1. SrCo₃P₃O₁₂ in Imma: HSE06 hybrid DFT theoretical band gap 1.52 eV
2. K3SbTe4 in I-43m: HSE06 hybrid DFT theoretical band gap 1.02 eV
3. RhLaS₃ in Pnma: r2SCAN meta-GGA theoretical band gap 0.86 eV
4. V₂Zn₃Pb₃TeO₁₄ in P321: GW (G₀W₀@r²SCAN) theoretical band gap 4.83 eV [measured: band gap 3.68 eV (trigonal)]
5. GaNaSeS in Cc: HSE06 hybrid DFT theoretical band gap 3.28 eV
6. Pd₄WV in P4/mmm: r2SCAN meta-GGA theoretical band gap 0.00 eV
7. WCa₂N₃ in P1̄: HSE06 hybrid DFT theoretical band gap 1.76 eV
8. NpLa₂Cs₃S₆ in C2/m: HSE06 hybrid DFT theoretical band gap 1.95 eV
9. RuMoSi in Pnma: r2SCAN meta-GGA theoretical band gap 0.00 eV
10. Ba₄OI₆ in P6₃mc: HSE06 hybrid DFT theoretical band gap 4.99 eV
11. K₂HgCl₄·H₂O in Pbam: HSE06 hybrid DFT theoretical band gap 3.96 eV
12. ZnPd₂Zr in Pmmn: r2SCAN meta-GGA theoretical band gap 0.00 eV